The reaction N-[C4H8O]* + Ru(EtCp)2 → N-Ru(EtCp)* + [C4H8O]EtCp* (Ru(EtCp)2 = bis(ethylcyclopentadienyl)ruthenium) at a full inhibitor layer of butanal (bound by butanal → C4H8O*; 0.9 per nm²) on amorphous Si$_{3}$N$_{4}$ film surface with NH$_{2}$ and NH site densities of 4.3 and 4.3 nm⁻², respectively (slab cell with a surface area of 1.16 nm²) was studied in optB88-vdW//r2SCAN+rVV10 (remark: not checked against measurements; a structure isn't fully relaxed; from a constrained structure, not a true saddle; its edge-sharing tetrahedra may be unusually reactive; one patch of a glass that a learned potential made; the slab has a lower form), where its transition-state energy (relative to the separated reactants) equals 4.34 eV and its activation barrier (from the adsorbed state) equals 5.63 eV. a-InGaZnO$_{4}$ at a low density of 5.53 g/cm³ (quenched sample no. 8, free of defects) was studied in HSE06 ΔSCF on r2SCAN geometries (remark: such values missed their lab check; a learned potential made the glass), where its change in the mean binding-energy difference O 1s less In 3d (relative to crystalline In2O3) equals 0.19 eV, its change in the mean binding-energy difference O 1s less Ga 2p (relative to crystalline β-Ga2O3) equals -0.35 eV and its change in the mean binding-energy difference O 1s less Zn 2p (relative to crystalline ZnO) equals -0.13 eV. Within HSE06-D3//r2SCAN+rVV10, CF$_{2}$ adsorbed on silanol-terminated α-quartz SiO$_{2}$(0001), 9.7 geminal Si–OH nm⁻² (coverage 0.70 per nm², reacted: CHOF2 (with OH from the surface, on Si)) (remark: the same calculation in r2SCAN+rVV10 missed its lab check; other products may be lower) is found to have a reactive adsorption energy from the gas (negative if exothermic) of -1.31 eV. An ordered monolayer of the sulfonic acid C18H38O3S (R-SO3H → RSO3* + ½ H2, R = octadecyl) on clean Mo(110) (coverage 4.09 molecules nm⁻², 2 per surface cell) was studied in optB88-vdW on rev-vdW-DF2 geometries (remark: this kind of calculation missed its lab check; such changes were mostly too negative; noisy by about 0.05 eV), where its change in work function on coating equals -2.89 eV.